Compound  Symmetry  System  Functional  Result
GaAl2N3  P4/nmm  -  DFT-r2SCAN  lattice constant a 2.898 Å; lattice constant c 12.34 Å; density 5.312 g/cm³; mean distance to the nearest neighbour 2.014 Å; shortest distance from Al to its first shell of neighbours 1.993 Å; longest distance from Al to its first shell of neighbours 2.067 Å
AcCuOTe  P4/nmm, no. 129  -  DFT-r2SCAN  lattice constant a 4.291 Å; lattice constant c 9.487 Å; density 8.255 g/cm³; mean distance to the nearest neighbour 2.571 Å; shortest distance from Te to its first shell of neighbours 2.658 Å; longest distance from Te to its first shell of neighbours 2.658 Å
LuBrI2  P21/m, no. 11  +1.5% equibiaxial strain in (010)  r2SCAN+D3(BJ)  lattice constant a 8.328 Å; lattice constant b 3.905 Å; lattice constant c 9.958 Å; density 5.580 g/cm³; mean distance to the nearest neighbour 2.935 Å; shortest distance from I to its first shell of neighbours 2.994 Å
GaAl3N3P  Cm, no. 8  +3% equibiaxial strain in (010)  DFT-r2SCAN  lattice constant a 12.54 Å; lattice constant b 3.252 Å; lattice constant c 5.910 Å; density 3.464 g/cm³; mean distance to the nearest neighbour 1.980 Å; shortest distance from P to its first shell of neighbours 2.234 Å